[r²SCAN] orthorhombic YOF in Pnma: VB1–VB2 splitting = 0.00 eV
[r²SCAN] Pb4Zn2Si3O11(SO4) in P21: VB1–VB2 splitting = 0.16 eV
[r²SCAN+rVV10] hexagonal Na₃Ba₃As₂P in P6̄2m: VB1–VB2 splitting = 0.31 eV
[r²SCAN] monoclinic ZrMo₂O₈ in C2/c: VB1–VB2 splitting = 0.00 eV
[r²SCAN+rVV10] cubic Ag₃NbS₄ in P4̄3m: VB1–VB2 splitting = 0.00 eV
[r²SCAN+rVV10] Sr3Pa2MgP6 in C2/m: VB1–VB2 splitting = 0.00 eV
[r²SCAN+rVV10] orthorhombic CH₃Br in Cmc2₁: VB1–VB2 splitting = 0.02 eV
[r²SCAN] hexagonal SrCa₄(PO₄)₃F in P6₃: VB1–VB2 splitting = 0.00 eV
[r²SCAN] PbCdTeO6 in P-31c: VB1–VB2 splitting = 0.01 eV
[r²SCAN+rVV10] tetragonal ordered Ba₀.₇₅Sr₀.₂₅S in P4/mmm: VB1–VB2 splitting = 0.00 eV
[r²SCAN+rVV10] C9H18ClNO2 in P21: VB1–VB2 splitting = 0.00 eV
[r²SCAN] Ca3MgSi2O8 in P21/c: VB1–VB2 splitting = 0.00 eV
[r²SCAN] rhombohedral Pa₆UN₁₂ in R3̄: VB1–VB2 splitting = 0.00 eV
[r²SCAN] SrPb(OH)2Br2 in Cm: VB1–VB2 splitting = 0.28 eV
[r²SCAN] tetragonal Na₆ZrO₅ in I4mm: VB1–VB2 splitting = 0.38 eV
[r²SCAN+rVV10] orthorhombic CH₃N₂ORb in Pbca: VB1–VB2 splitting = 0.00 eV
[r²SCAN+rVV10] monoclinic Sc₂OBr₃ in C2/m: VB1–VB2 splitting = 2.84 eV
[r²SCAN] AgScV2O7 in C2: VB1–VB2 splitting = 0.65 eV
[r²SCAN+rVV10] C9H9NO2 in P-1: VB1–VB2 splitting = 0.00 eV
[r²SCAN] CaAl2Si2O8 in P-3c1: VB1–VB2 splitting = 0.00 eV
[r²SCAN+rVV10] YAgMgTe3 in P21/m: VB1–VB2 splitting = 0.05 eV
[r²SCAN] hexagonal Ca₄Zn₃F₁₄ in P6̄2m: VB1–VB2 splitting = 0.00 eV
[r²SCAN] ZnAs2 in I4122: VB1–VB2 splitting = 0.33 eV
[r²SCAN] orthorhombic Rb₂SnO₂ in P2₁2₁2₁: VB1–VB2 splitting = 0.07 eV
[r²SCAN] monoclinic ZnTiSb₂O₆ in Pm: VB1–VB2 splitting = 0.00 eV
[r²SCAN] tetragonal RbTl₄F₅ in I4/m: VB1–VB2 splitting = 0.15 eV
[r²SCAN+rVV10] tetragonal CeP₂Se₆ in P4₂/m: VB1–VB2 splitting = 0.00 eV
[r²SCAN] CaAl2Si6O16 in P1: VB1–VB2 splitting = 0.07 eV
[r²SCAN] trigonal HgAsO₃ in P3̄1m: VB1–VB2 splitting = 0.77 eV
[r²SCAN] orthorhombic RbHg₂F₅ in Cmcm: VB1–VB2 splitting = 0.31 eV
[r²SCAN] Mg6HfO8 in Fm-3m: VB1–VB2 splitting = 0.00 eV
[r²SCAN+rVV10] LiSrBrCl2 in P21/m: VB1–VB2 splitting = 0.01 eV